Calculated properties

Within r²SCAN+rVV10//rev-vdW-DF2, COOH on acac-precovered Rh(211) (1.7 acac/nm²) (1.78 nm² cell, acac: acetylacetonate) (remark: the same calculation in rev-vdW-DF2 missed its lab check on clean surfaces; the slab's lower magnetic state isn't used) is found to have an energy of formation from H₂O(g), CH₄(g) and H₂(g) of 0.74 eV.
CH₂C adsorbed on the AlCl-precovered (4.9 nm⁻²), Al/Rh-terminated RhAl(110) surface (simulation cell of 1.01 nm² in the surface plane) was studied in optB88-vdW//rev-vdW-DF2 (remark: the same calculation in rev-vdW-DF2 missed its lab check on clean surfaces), where its reaction energy of formation from gaseous CH₄ and gaseous H₂ equals 2.85 eV and its E_ads − E_ads(clean surface), positive if weaker equals 0.21 eV.
Within hybrid DFT (HSE06), magnesium on the aluminum site near the interface of a-Al₂O₃ on a-InGaZnO₄ (0.5 Å into the amorphous Al2O3 from interface 2, at a site bonded to 4 O, Fermi level at the VBM of amorphous InGaZnO4, against hcp Mg and fcc Al) (remark: one site in one model; not converged with the cell's size; a hybrid's energy for a metal is a doubtful reference; not checked against measurements) is found to have a formation energy for a defect charge of 0 of 3.60 eV.
H_i close to the Ge(110)–GeO₂ boundary (1.3 Å into the amorphous GeO2 from interface 2, bonded to 1 O at charge +1, bonded to 1 O at charge -1, Fermi level at the VBM of Ge, against H2 molecules) was studied in hybrid DFT (HSE06) (remark: one site in one model; not checked against measurements), where its formation energy for a defect charge of +1 equals -0.16 eV.
the hydrogen interstitial (H_i) in the vicinity of the monolayer MoS₂/a-Al₂O₃ interface (0.4 Å into the amorphous Al2O3 from interface 1, bonded to 1 O at charge +1, bonded to 1 S at charge -1, Fermi level at the VBM of monolayer MoS2, against H2 molecules) was studied in r²SCAN+rVV10 (remark: one site in one model; not checked against measurements), where its formation energy for a defect charge of +1 equals -1.75 eV and its formation energy for a defect charge of -1 equals 3.02 eV.
H atom on the mixed Ni/Si-terminated NiSi(111) surface bearing 1.7 CH₂CHCH₂/nm² (simulation cell of 1.16 nm² in the surface plane) was studied in RPBE//rev-vdW-DF2 (remark: the same calculation in rev-vdW-DF2 missed its lab check on clean surfaces), where its formation energy w.r.t. H₂ gas equals -0.52 eV and its E_ads − E_ads(clean surface), positive if weaker equals 0.01 eV.
Within HISS, one incorporated water molecule, molecular or as an OH pair, in amorphous Ga-Zn-O with atomic ratio Ga:Zn = 1:2 (mean over sites next to voids, E_F = E_CBM, referenced to gas-phase water) (remark: a learned potential made the glass; not checked against measurements, and a related check on crystals missed; without dispersion) is found to have a ΔE_f, charge 0, two hydroxyls of -1.25 eV and a formation energy in the 0 charge state, molecule kept whole of -0.74 eV.
SiH2Cl adsorbed on Si-terminated tetragonal WSi2(112) precovered with 12.1 F per nm² (1.24 nm² cell) was studied in optB88-vdW//rev-vdW-DF2 (remark: the same calculation in rev-vdW-DF2 missed its lab check on clean surfaces; the surface itself rearranges; the layer rearranges into a higher form than its reference, and a lower one may exist; the layer has a lower arrangement that the search missed; the search may have missed a lower arrangement of the layer; may include a further rebuilding of the surface), where its energy of formation from SiH₄(g), HCl(g) and H₂(g) equals -1.33 eV and its E_ads − E_ads(clean surface), positive if weaker equals 0.43 eV.
V_O defect in the interface region of a-ZrO₂ on a-Al₂O₃ (in a-ZrO₂ 3.2 Å from interface 1, at a site bound to 3 Zr, Fermi energy at the a-ZrO₂ valence-band edge, against the isolated O₂ molecule) was studied in DFT (r2SCAN) (remark: one site in one model; a lower structure may be missing; not checked against measurements), where its formation energy for a defect charge of +2 equals -1.35 eV.
IrH(PF₃)₃ adsorbed on Ir(111) already carrying 5.0 P adatoms per square nanometre (simulation cell of 1.61 nm² in the surface plane) was studied in RPBE//rev-vdW-DF2 (remark: the same calculation in rev-vdW-DF2 missed its lab check on clean surfaces), where its formation energy relative to Ir(s), HF(g), PH₃(g) and H₂(g) equals -4.43 eV and its E_ads − E_ads(clean surface), positive if weaker equals 0.78 eV.
Within r²SCAN+rVV10//rev-vdW-DF2, Cu(P(CH3)3) adsorbed on Al/Cu-terminated η2-CuAl(001) (axes b < c < a) (remark: the same calculation in rev-vdW-DF2 missed its lab check) is found to have a formation energy relative to Cu(s), CH₄(g), PH₃(g) and H₂(g) of 0.32 eV.
Within optB88-vdW//rev-vdW-DF2, Hf(CpH) adsorbed on Hf/N-terminated HfN(100) (remark: the same calculation in rev-vdW-DF2 missed its lab check; some starts fell apart, so it may be short-lived) is found to have a formation energy referenced to solid Hf and gas-phase CH₄ and H₂ of 5.35 eV.
AlH(CH3) adsorbed on Al/Ir-terminated IrAl(110) precovered with 7.8 CH3 per nm² (1.02 nm² cell) was studied in optB88-vdW//rev-vdW-DF2 (remark: the same calculation in rev-vdW-DF2 missed its lab check on clean surfaces; the surface itself rearranges; the layer rearranges into a higher form than its reference, and a lower one may exist), where its formation energy from bulk Al and gaseous CH₄ equals 0.01 eV.
dmap adsorbed on Al-terminated Ni2Al3(10-11) (dmap: 1-dimethylamino-2-propoxide) was studied in RPBE//rev-vdW-DF2 (remark: the same calculation in rev-vdW-DF2 missed its lab check), where its formation energy referenced to gas-phase CH₄, H₂O, NH₃ and H₂ equals 4.23 eV.
Within HISS, nitrogen substituting for oxygen in amorphous gallium zinc oxide with Ga:Zn = 2:1 (site average, E_F at the conduction-band edge, referenced to ½N₂ and ½O₂) (remark: a learned potential made the glass; not checked against measurements, and a related check on crystals missed) is found to have an energy of formation for charge state +1 of 6.76 eV and an energy of formation for charge state -1 of 3.00 eV.